Computed values

1. rhombohedral O₆SbSr₂Y (space group R-3): r2SCAN enthalpy of formation -2.9 eV per atom
2. IrWO6 (space group P21/c): r2SCAN enthalpy of formation -1.4 eV per atom